the gas-phase ion-pair formation e⁻ + SnF2 → SnF⁺ + F⁻ + e⁻; CCSD(T)//ωB97X-D3(BJ) (remark: not checked against measurements); minimum energy thermochemically required for the reaction at 0 K 9.16 eV
amorphous phase of In-Ga-Zn-O with 3:1:2 cation stoichiometry, interstitial H (charge 0; with a neutral H atom or a hole on O); HSE06 on r²SCAN geometries (remark: not checked against measurements; a learned potential made the glass; such forms are almost never the stable ones; most sites ionize in HSE06); site-averaged root-mean-square width of the overall ESR hyperfine envelope from In, Ga and H nuclei (9 sites) 24.8 mT; standard deviation σ of the entire electron paramagnetic resonance spectrum due to indium, gallium and hydrogen hyperfine splittings, smallest of 9 sites 14.2 mT; second-moment width √M_2 of the whole EPR spectrum from In, Ga and H hyperfine couplings (highest of 9 sites) 38.0 mT; spread in overall ESR rms width from combined In, Ga and H hfs (1σ over 9 sites) 8.8 mT
4H-SiC in P6₃mc, interstitial Rh atom (Rhᵢ), net spin 1 μB at charge +2 and 2 μB at charge +1; HSE06 (remark: the spin is unsure); mass-weighted atomic displacement between the relaxed +2 and +1 charge states 1.20 amu^½ Å; max. atomic displacement, +2/+1 0.08 Å
TiN(111), with a full layer of O in the places of the next N, and H on one O in three, F atom (bonded to Mo, and to Ti of the surface; accepting an H bond from O; one of 3 alike) of intact adsorbed MoF6, coverage 1.08 per nm²; r²SCAN ΔSCF on r²SCAN+rVV10 geometries (remark: not checked against measurements; an idealized termination; may be in another magnetic state; a bond of the surface opens); F 1s XPS chemical shift referenced to F bonded to Mo in the free MoF₆ molecule after addition of the adsorbate-free surface's work function -5.20 eV; initial-state contribution to the F 1s core-level shift relative to F bonded to Mo in gas-phase MoF₆, with the work function of the adsorbate-free surface added -2.51 eV; final-state component ΔE_final of the F 1s shift from F bonded to Mo in MoF₆ gas, after addition of the work function of the surface without adsorbate -2.69 eV
RhSi in P213, randomly placed Rh atoms on Si sites, 6.2 per 100 lattice sites, or 12% of the Si sites, atoms at rest, averaged over directions; r²SCAN + Kubo-Greenwood on PBEsol geometries (remark: not checked against measurements; may be somewhat high, as the method gives the perfect crystal a resistivity too; the host has few or slow carriers, so it may be off severalfold); residual electrical resistivity 187 micro-ohm cm; concentration-normalised residual resistivity of the defects 30 μΩ cm per % of sites
hcp Ru(0001) / 12 atomic planes of O-terminated rutile RuO2(100) / hcp Ru(0001) junction, listed from the bottom up, matched at 12:5:12 surface cells, strained by up to 3%, close-packed rows parallel; PBEsol + Landauer transport (remark: the same calculation in r2SCAN missed its lab check on sharp joins of pure metals; an idealized interface; a layer is distorted or partly rebuilt; its magnetic state is unsure; a lower structure may exist); specific resistance, ↑ spin channel only 5.40 fΩ m²; specific resistance for spin-down electrons 5.40 fΩ m²
a single Co adatom on Rh(111); transition-state theory on RPBE with PBEsol's prefactor (remark: the same calculation in r2SCAN+rVV10 missed its lab check on barriers); jump rate per path along the easiest diffusion direction at 25 °C 6.4e+09 s⁻¹; jump rate per path along the easiest diffusion direction at 100 °C 2.2e+10 s⁻¹; jump rate per path along the easiest diffusion direction at 250 °C 9.1e+10 s⁻¹
the reaction SiH2CH3* → SiHCH3* + H* on Si-terminated tetragonal MoSi2(112); RPBE//rev-vdW-DF2 (remark: not checked against measurements); reaction energy with each species adsorbed separately -0.14 eV
reaction SiI₂(a) → SiI(a) + I(a) on δ-Ni₂Si(100), Ni termination, b < a < c axis convention; harmonic transition-state theory on RPBE//rev-vdW-DF2 (remark: a bond is so stretched that an adsorbate may be little more than its pieces; the saddle has no imaginary mode on a rigid slab); log10(k_f/s⁻¹) at 200 °C 12.4; log10(k_f/s⁻¹) at 300 °C 12.3; log10(k_f/s⁻¹) at 400 °C 12.3; log10 k_b (s⁻¹ per site, unit coverages) at 300 °C 8.8
AlN(0001) with NH₂ and NH₃ coadsorbed on first-layer Al at fractional coverages of 0.75 and 0.25, respectively, etch step *Al + *NH2 + HI(g) → *Al-I + NH3(g) (HI turning NH2 into NH3), 1.00 nm² cell; r²SCAN+rVV10 (remark: one edge is a state of the slab's back; other bonds change too; the polar slab has an unscreened field); E_HOMO − E_vac of the slab (after the step, any gaseous product desorbed) -4.92 eV; E_LUMO of the reacted slab (E_vac = 0, any gas product removed) -3.11 eV
CH4 adsorbed on fluorinated bixbyite In2O3(111), with 3.4 bridging F per nm², coverage 0.56 per nm², intact; r²SCAN+rVV10; surface preparation energy (distortion to the adsorption geometry) 0.01 eV; deformation energy of the adsorbate 0.00 eV; adsorbate-surface interaction energy relative to the deformed fragments -0.32 eV; change in nonlocal dispersion energy on adsorption -0.14 eV; adsorption-induced change in zero-point energy 0.03 eV; highest harmonic ν̃ of the adsorbate 3146 1/cm
the first transition state in the aqueous cleavage of the Si-N bond of Si(OSiH3)2(NH2)-NHSiH3 (a cluster model of silicon oxynitride) by water (helped by H3PO4), 3 further explicit waters, etchant at 1 mol/L, associative path; at this point: Si-O forms; ωB97M-V/SMD//B3LYP-D4; Si(central)–N(leaving) Wiberg index 0.84; IAO partial charge of the central Si 1.85 e; IAO atomic charge on the departing N atom -1.18 e; Wiberg bond order of the Si–O bond being formed 0.15